Calculated properties

Calculations on orthorhombic copper cobalt tin sulfide (Fmm2) (+3% uniaxial deformation along [001]) with PBEsol yield a net magnetization of 0.00 μB per atom.
With r²SCAN, we obtain for rhombohedral In5ScN6 (R3) (with the lattice vectors of In5AlN6) a hole effective mass (harmonic mean over directions) of 0.427 m₀.
Calculations on trigonal KNaMnF6 (P321) with PBE+U yield a net magnetization of 0.33 μB per atom.
With PBE, we obtain for monoclinic Sn3GeSi2N8 (Pm) a V/N of 14.0 Å³/atom.
With PET-OMat-S (machine-learned potential), we obtain for hexagonal WCr2N3 (P-6m2) (remark: without LO-TO splitting) a highest Γ-point phonon frequency of 540 cm⁻¹.
Calculations on monoclinic potassium hexafluorohafnate (C2/c) with PBEsol yield a shortest Hf–neighbor distance in the first coordination shell of 2.027 Å and a largest Hf–ligand distance in the first coordination shell of 2.184 Å.
Calculations on RbAgI2 (P-3m1) with PBE+D3(BJ) yield a formation energy from the elements of -1.06 eV atom⁻¹.
Calculations on trigonal ordered Sc0.5In0.5N (P3m1) (-3% (0001) biaxial strain) with r²SCAN yield an E_strained − E_unstrained of 20.16 meV atom⁻¹ and a mean biaxial stress (tension positive) of -7.517 GPa.
Calculations on orthorhombic HfTiZr2O8 (Immm) (with the lattice vectors of HfTiGe2O8) with PBE yield a nearest-neighbor distance averaged over all atoms of 1.941 Å and a mean Zr-site bond distance (CN = 6) of 2.016 Å.
Calculations on AgCrSe2 (R-3m) with LDA (remark: doubtful) yield a mean density of states in a window of roughly ±0.2 eV centred on EF of 0.167 states/eV per atom and a spin polarization P close to the Fermi level of 90.69 %.
With PBE, we obtain for tetragonal SrPdZnGe2 (I-4m2) (+3% uniaxial deformation along [100]) a uniaxial normal stress (compression negative) of 2.764 GPa.
With PBEsol, we obtain for orthorhombic Ca2AuSbS4 (Pmmm) (at 1.5 gigapascals) a V/N of 20.9 Å³/atom.
Calculations on orthorhombic HfZrN (Cmmm) with r2SCAN+SOC yield a mean density of states in a window of roughly ±0.2 eV centred on EF of 0.412 states/eV per atom.
With vdW-DF2, we obtain for orthorhombic Ni4Pd (Immm) a net magnetization of 0.57 μB per atom.
Calculations on orthorhombic TaNbTi2Al12 (Pmmm) with PET-OMat-S (machine-learned potential) yield a B0 of 113 GPa.
Experimentally, unstrained Al2O3 (phase not stated) has a band gap of 9.0 eV (bulk). With PBE0@PBE, we obtain for rhombohedral alumina (R-3) (+1.6% (0001) biaxial strain) a calculated VBM–CBM gap of 7.88 eV.
Calculations on a two-dimensional (2D) nanosheet of HfZrSb2ICl with rev-vdW-DF2 yield a work function φ of 4.75 eV.
With TPSS, we obtain for BaCaTiZrO6 (F-43m) a V/N of 13.3 Å³/atom.
Calculations on rhombohedral ScInO3 (R3c) with rSCAN (remark: doubtful) yield a conduction-band effective mass of 0.40 m₀.
With AM05, we obtain for orthorhombic SiPbN2F2 (Cmmm) (at 5 gigapascals) a calculated VBM–CBM gap of 0.00 eV.
With PBEsol, we obtain for a sheet of MnBi2Te4 (+3% biaxial strain in its plane) a net magnetization of 0.71 μB per atom.
Calculations on Sc5InN6 (C2/m) (+0.5% biaxial strain in the (100) plane) with WC yield a V/N of 11.6 Å³/atom.
Calculations on HfNiSi2 (Pmm2) (at 10 GPa) with PBEsol yield a mean density of states in a window of roughly ±0.4 eV centred on EF of 0.396 states/eV per atom.
With PBE, we obtain for monoclinic Zr4SSe5Te2 (Pm) (remark: doubtful: it includes the strain energy of another functional's geometry) a formation energy from the elements of -1.12 eV atom⁻¹.
With PET-OMAD-S (machine-learned potential), we obtain for trigonal MoSi3C4 (P3m1) a formation energy from the elements of -0.03 eV atom⁻¹.
With PBEsol, we obtain for tetragonal K2PtH4 (I4/mmm) a stiffness matrix element C33 of 36.66 GPa, a stiffness matrix element C44 of 8.98 GPa, a Poisson's ratio (Voigt–Reuss–Hill average) of 0.290, a polycrystalline longitudinal sound velocity of 2.820 km/s, a polycrystalline transverse sound velocity of 1.534 km/s and a Debye temperature from elastic wave velocities of 196.0 K.
With rev-vdW-DF2, we obtain for monoclinic PdReSe2Te2 (Pm) a mean density of states in a window of roughly ±0.2 eV centred on EF of 0.549 states/eV per atom.
With rev-vdW-DF2, we obtain for 2H-chromium diselenide (-2% (0001) biaxial strain) an E_strained − E_unstrained of 10.14 meV atom⁻¹ and a mean biaxial stress (tension positive) of -4.402 GPa.
With revPBE, we obtain for trigonal GaBP2 (P3m1) a polycrystalline transverse sound velocity of 4.528 km/s and a Debye temperature from elastic wave velocities of 584.0 K.
With PBE, we obtain for rhombohedral BiGaO3 (R-3c) a formation energy from the elements of -1.44 eV atom⁻¹.
With PBE, we obtain for tetragonal MnFePt2 (I-4m2) a net magnetization of 0.14 μB per atom.
With r2SCAN+rVV10, we obtain for trigonal Ga2AlP3 (P3m1) a V/N of 20.2 Å³/atom.